Task: estimate the r²SCAN+rVV10 result for the MoW₇Se₁₆ (112̄4) surface in P6̄m2.
Answer: surface energy 1.1 J/m2

Task: estimate the r²SCAN+U+rVV10 result for the ZrMnRbF₇ (010) surface in Cmcm.
Answer: surface energy 0.4 J/m2

Q: What does r²SCAN+rVV10 give for the (001) surface of PtScTe in P4/nmm?
A: The surface energy is 0.4 J/m2.

Task: estimate the r²SCAN result for the ilmenite-type magnesium metagermanate (101̄4) surface in R3̄.
Answer: surface energy 1.4 J/m2